Calculated properties

DFT-r2SCAN gives Sr on AlP(110) a γ_int of -0.934 J/m².
DFT-r2SCAN predicts that the interface between PtGe and BAs (001) has a γ_int of 0.491 J/m².
DFT-r2SCAN predicts that the interface between PtSi and AlP (110) has a γ_int of 0.786 J/m².
DFT-r2SCAN predicts that the interface between Lu3Si5 and AlGaAs2 (110) has a γ_int of -0.0714 J/m².
DFT-r2SCAN predicts that the interface between LaSi and InP (110) has a γ_int of -0.828 J/m².
DFT-r2SCAN gives the interface between Ru and In2AsP (110) a γ_int of 0.923 J/m².
DFT-r2SCAN predicts that the interface between Rh and Si (110) has a γ_int of -4.01 J/m².
DFT-r2SCAN gives IrO2 on Ge(111) a γ_int of -1.75 J/m².